Simulation summary

According to r2SCAN+rVV10, Cs2ZrSb2 (Ibam) has an electron effective mass m* of 2.80 m_0.